Calculated properties

Compound, Case, Method, Remark, Result
amorphous InGaZnO4, "O atom (bonded to 1 In and 2 Zn; 3.14 Å from the defect) at an O vacancy (charge +2; the missing O was bonded to 2 In, 1 Ga and 1 Zn; nearest metals In at 2.3 Å, In at 2.3 Å, Zn at 2.5 Å, Ga at 2.9 Å and Ga at 3.2 Å)", r2SCAN, such values missed their lab check; a learned potential made the glass, ¹⁷O NMR quadrupolar coupling parameter C_Q 5.28 MHz; EFG asymmetry parameter η 0.68
amorphous In-Ga-Zn oxide (In:Ga:Zn = 2:2:1), "O atom (bonded to 1 In, 1 Ga and 1 Zn at 1.84 to 2.17 Å), defect-free, quenched sample 1", LAK on r²SCAN geometries, such values missed their lab check; a learned potential made the glass, ¹⁷O NMR quadrupolar coupling parameter C_Q 4.02 MHz
amorphous Ga-Zn oxide (Ga:Zn = 1:5), "O atom (bonded to 1 Ga and 2 Zn at 1.85 to 1.97 Å), defect-free, quenched sample 2", r²SCAN with semicore states, such values missed their lab check; a learned potential made the glass, ¹⁷O NMR quadrupolar coupling parameter C_Q 6.02 MHz
amorphous In-Ga-Zn oxide (In:Ga:Zn = 1:2:1), "O atom (bonded to 1 Ga and 3 Zn at 1.91 to 2.10 Å), defect-free, quenched sample 2", r2SCAN, such values missed their lab check; a learned potential made the glass, ¹⁷O NMR quadrupolar coupling parameter C_Q -3.95 MHz; EFG asymmetry parameter η 0.56
amorphous In-Ga-Zn-O (In:Ga:Zn = 4:1:1), "O atom (bonded to 1 In, 1 Ga and 1 Zn at 1.87 to 2.12 Å), no defects, quench #1", r2SCAN, such values missed their lab check; a learned potential made the glass, ¹⁷O NMR quadrupolar coupling parameter C_Q 4.01 MHz; EFG asymmetry parameter η 0.83
amorphous In-Ga-Zn oxide (In:Ga:Zn = 10:1:1), "O atom (bonded to 4 In at 2.16 to 2.27 Å), defect-free, quenched sample 1", HSE06 on r²SCAN geometries, "such values missed their lab check; a learned potential made the glass; the sign means little, as η is near 1", ¹⁷O NMR quadrupolar coupling parameter C_Q 2.94 MHz
amorphous In-Ga-Zn-O (In:Ga:Zn = 1:1:2), "O atom (bonded to 1 In, 1 Ga and 2 Zn; to 1 Ga and 2 Zn without the defect; 3.72 Å from the defect) at interstitial H (charge +1; as a hydroxyl; nearest metals Zn at 2.3 Å, Zn at 2.6 Å, Zn at 2.6 Å, In at 2.7 Å and In at 2.8 Å)", LAK on r²SCAN geometries, such values missed their lab check; a learned potential made the glass, ¹⁷O NMR quadrupolar coupling parameter C_Q -2.60 MHz
amorphous In-Ga-Zn-O (In:Ga:Zn = 5:1:6), "O atom (bonded to 1 In and 3 Zn; 3.11 Å from the defect) at interstitial H (charge -1; as a hydroxyl; nearest metals Zn at 2.3 Å, In at 2.6 Å, In at 2.8 Å, Zn at 2.9 Å and In at 2.9 Å)", r2SCAN, "such values missed their lab check; a learned potential made the glass; it may ionize in a larger cell; metals trap two of the electrons, and in HSE06 such forms are almost never as stable as charge +1", ¹⁷O NMR quadrupolar coupling parameter C_Q -3.25 MHz; EFG asymmetry parameter η 0.84